{"compound": "Si (silicon)", "space_group": "#227", "system": "vacancy-type Frank partial with interstitial H at its core,, Burgers vector 1/3⟨111⟩, line along ⟨110⟩, fault plane (111), core structure: 5/7 ring, with every atom fourfold, one defect per 15.4 Å of line", "method": "r²SCAN", "remark": "this method missed its lab check", "Eb to the dislocation (Eb > 0 attractive), EF − E_VBM = 0.15 eV [eV]": 0.73, "Eb to the dislocation (Eb > 0 attractive), EF − E_VBM = 0.54 eV [eV]": 1.05}
{"compound": "GaP (gallium phosphide)", "space_group": "#216", "system": "substitutional O on the P site at the Ga-core 30° Shockley partial, Burgers vector 1/6⟨112⟩, line along ⟨110⟩, glide plane (111), core structure: glide set, with its core atoms paired along the line, one defect per 15.4 Å of line", "method": "HSE06 on r²SCAN geometries", "remark": "the same calculation in r2SCAN missed its lab check in Si; includes the potential of a charged line, which depends on the cell", "Eb to the dislocation (Eb > 0 attractive), EF − E_VBM = 0.71 eV [eV]": 0.88, "Eb to the dislocation (Eb > 0 attractive), EF − E_VBM = 1.96 eV [eV]": 0.80}
{"compound": "SiC (silicon carbide)", "space_group": "#186", "system": "As substituting for Si at the 90° Si-core basal Shockley partial, 4H polytype, Burgers vector 1/3⟨1-100⟩, line along ⟨11-20⟩, glide plane (0001), core structure: glide set, with the single-period reconstruction, one defect per 12.3 Å of line", "method": "r²SCAN", "remark": "this method missed its lab check in Si", "Eb to the dislocation (Eb > 0 attractive), EF − E_VBM = 0.51 eV [eV]": 0.89, "Eb to the dislocation (Eb > 0 attractive), EF − E_VBM = 2.07 eV [eV]": 2.05}
{"compound": "BAs (boron arsenide)", "space_group": "#216", "system": "substitutional Cd on the B site at the As-core 30° Shockley partial, Burgers vector 1/6⟨112⟩, line along ⟨110⟩, glide plane (111), core structure: glide set, with its core atoms paired along the line, one defect per 13.5 Å of line", "method": "r²SCAN", "remark": "this method missed its lab check in Si", "defect–dislocation interaction energy at defect charge q = 0, with attraction counted as positive [eV]": 1.65}
{"compound": "AlN (aluminum nitride)", "space_group": "#186", "system": "V replacing Al at an edge-type threading dislocation with an a-type Burgers vector, Burgers vector 1/3⟨11-20⟩, line along [0001], glide plane (1-100), core structure: 4 ring, one defect per 10.0 Å of line", "method": "HSE06 on r²SCAN geometries", "remark": "the same calculation in r2SCAN missed its lab check in Si; the clean core has a lower form, which was corrected for", "Eb to the dislocation (Eb > 0 attractive), EF − E_VBM = 0.5 eV [eV]": 1.22, "Eb to the dislocation (Eb > 0 attractive), EF − E_VBM = 3.72 eV [eV]": 1.74}
{"compound": "Nb (niobium)", "space_group": "#229", "system": "Nb-site Sn impurity at the edge dislocation (b = 1/2⟨111⟩), b = 1/2⟨111⟩, line direction ⟨112⟩, slip plane (110), defect spacing of 8.0 Å along the line", "method": "r²SCAN on PBEsol geometries", "remark": "this method missed its lab check in other metals", "binding energy to the dislocation (positive = attractive) [eV]": -0.01}
{"compound": "Ge (germanium)", "space_group": "#227", "system": "Ge-site Mn impurity at the 90-degree Shockley partial dislocation, Burgers vector 1/6⟨112⟩, line along ⟨110⟩, glide plane (111), core structure: glide set, with the single-period reconstruction, one defect per 16.1 Å of line", "method": "HSE06 on r²SCAN geometries", "remark": "the same calculation in r2SCAN missed its lab check in Si; the clean core has a lower form, which was corrected for; an electronic state is unsure", "Eb to the dislocation (Eb > 0 attractive), EF − E_VBM = 0.04 eV [eV]": 1.22, "Eb to the dislocation (Eb > 0 attractive), EF − E_VBM = 0.61 eV [eV]": 0.94}
{"compound": "GaAs", "space_group": "F-43m", "system": "Au on Ga's site at the Ga core of the perfect 60° dislocation, Burgers vector 1/2⟨110⟩, line along ⟨110⟩, glide plane (111), core structure: glide set, with a 5/7 ring and a single period, one defect per 16.0 Å of line", "method": "HSE06 on r²SCAN geometries", "remark": "the same calculation in r2SCAN missed its lab check in Si; includes the potential of a charged line, which depends on the cell", "Eb to the dislocation (Eb > 0 attractive), EF − E_VBM = 0.17 eV [eV]": 1.80, "Eb to the dislocation (Eb > 0 attractive), EF − E_VBM = 1.08 eV [eV]": 1.60}
{"compound": "InP (indium phosphide)", "space_group": "#216", "system": "substitutional Ga on the P site at the In-core 90° Shockley partial, Burgers vector 1/6⟨112⟩, line along ⟨110⟩, glide plane (111), core structure: glide set, with the double-period reconstruction, one defect per 16.7 Å of line", "method": "dielectric-dependent r²SCAN hybrid on r²SCAN geometries", "remark": "the same calculation in r2SCAN missed its lab check in Si; includes the potential of a charged line, which depends on the cell", "Eb to the dislocation, attraction positive, EF − E_VBM = 64% of Eg, q = +2 at the core and -1 in the bulk [eV]": 1.44}
{"compound": "Au", "space_group": "Fm-3m", "system": "Mn on Au's site at the 1/2⟨110⟩ edge dislocation, Burgers vector 1/2⟨110⟩, line along ⟨112⟩, glide plane (111), one defect per 10.0 Å of line", "method": "GGA-PBEsol", "remark": "the same calculation in r2SCAN missed its lab check in other metals; only the best place tried, as it's hardly bound or is repelled", "binding energy to the dislocation (positive = attractive) [eV]": 0.02}
{"compound": "ZnO (zinc oxide)", "space_group": "#186", "system": "interstitial sodium at an a-type threading edge dislocation (TED), Burgers vector 1/3⟨11-20⟩, line along [0001], glide plane (1-100), core structure: 8 ring, one defect per 10.4 Å of line", "method": "r²SCAN", "remark": "this method missed its lab check in Si; the core shifts or is rebuilt, so it depends on the defects' spacing", "defect–dislocation interaction energy at defect charge q = +1, with attraction counted as positive [eV]": 1.49}